DFT results

Crystal & Space group & System & Functional & Remark & ²⁹Si isotropic hyperfine coupling constant [MHz] & Anisotropic ²⁹Si hyperfine constant b (A∥ = a + 2b) [MHz] \\
\hline
orthorhombic disilicon dinitride oxide (Si2N2O) & Cmc21 & Sb(Si), charge 0, spin 1/2, about C1 symmetry, nucleus: Si with 1 O at 1.60 Å and 3 N at 1.69 to 1.75 Å, 3.07 Å from the atom with the most spin & DD-PBE0 on HSE06 geometries & the isotropic part lacks core polarization & 7.57 & -1.34 \\
β-silicon nitride & P63/m & N(Si), charge +2, spin 1/2, about Cs symmetry, nucleus: Si with 4 N at 1.73 to 1.76 Å, 3.34 Å from the atom with the most spin, mean of 2 alike & DD-PBE0 on HSE06 geometries & the isotropic part lacks core polarization & 2.36 & -0.51 \\
c-silicon & - & H(i)–Sn(Si), charge 0, spin 1/2, about C3v symmetry, nucleus: Si with 4 Si at 2.35 to 2.36 Å, 3.95 Å from the atom with the most spin, mean of 3 alike & PBEsol on HSE06 geometries & this charge is never the stable one; sensitive to the k-mesh; the isotropic part lacks core polarization & -6.59 & -2.86 \\
4H-silicon carbide & - & V(C)–As(Si), 4H polytype, charge 0, spin 1/2, on the hexagonal site of Si and the quasi-cubic site of C, about Cs symmetry, nucleus: Si with 4 C at 1.88 to 1.90 Å, 3.06 Å from the atom with the most spin, mean of 2 alike & HSE & the isotropic part lacks core polarization & -28.2 & -2.84 \\
low quartz (silica) & - & F(i)–Al(Si), charge +1, spin 1/2, about C1 symmetry, nucleus: Si with 4 O at 1.59 to 1.66 Å, 1.66 Å from the atom with the most spin & DD-PBE0 on HSE06 geometries & a lower, rearranged state exists; HSE06, which gave the structure, may spread the hole too far; the isotropic part lacks core polarization & 27.3 & 0.65 \\